DFT results

| Crystal | System | Functional | Remark | Result |
|---|---|---|---|---|
| GaN(0001), with three Cl for every four top Ga atoms | one impact of a neutral 25 eV Ar atom, incident along the normal, aimed at a point 0.1 Å from the highest Ga atom, on a line that passes 1.78 Å from Cl 1.8 Å above the top and 1.85 Å from Cl 1.8 Å above the top, slab at 0 K, depths below the host's highest atom, negative above it | r2SCAN molecular dynamics | the total energy wasn't well conserved; one trajectory, not a mean | PE gain (t = 380.3 fs) 11.41 eV; PE gain (t = 506.6 fs) 9.74 eV |
| isolated graphene monolayer | one impact of a neutral 15 eV Ar atom, normal impact, aim point at in-plane distances of 1.10 and 1.11 Å from two outermost-layer C atoms, sample at 0 K, depths referenced to the topmost host atom, negative outward | r2SCAN molecular dynamics | one trajectory, not a mean | PE gain (t = 1.3 fs) -0.02 eV; PE gain (t = 9 fs) 0.35 eV; PE gain (t = 16.9 fs) 3.03 eV; PE gain (t = 27.2 fs) 9.28 eV; PE gain (t = 29.7 fs) 9.46 eV; PE gain (t = 63.5 fs) 6.80 eV |
| monoclinic HfO2(-111), initially bare, with 0.8 HF per nm² added | recoil ejection of Hf from the surface, Hf kicked along the outward surface normal with 25.3 eV, bonded by 6 Hf-O and 1 Hf-F bonds, 1.71 Å beneath the topmost atom, 1.31 nm² supercell, T = 0 K, single trajectory | r2SCAN molecular dynamics | - | PE gain (t = 10.3 fs) 1.86 eV; PE gain (t = 20.8 fs) 4.79 eV; PE gain (t = 32.8 fs) 7.25 eV; PE gain (t = 44.8 fs) 10.04 eV; PE gain (t = 61.3 fs) 12.55 eV; PE gain (t = 81.92 fs) 13.09 eV |
| bare Si0.5Ge0.5(100), with buckled dimers (p(2×2)) | one impact of a neutral 35 eV Ar atom, incident along the normal, aimed at a point 0.1 Å from the highest Si atom, on a line that passes 0.10 Å from Si 0.9 Å below the top and 1.97 Å from Ge 3.1 Å below the top, slab at 0 K, depths below the host's highest atom, negative above it | r2SCAN molecular dynamics | one trajectory, not a mean | PE gain (t = 38.6 fs) 11.09 eV; PE gain (t = 62.6 fs) 11.68 eV; PE gain (t = 111.4 fs) 21.65 eV; PE gain (t = 156.4 fs) 24.07 eV; PE gain (t = 204.4 fs) 21.34 eV; PE gain (t = 246.4 fs) 19.84 eV |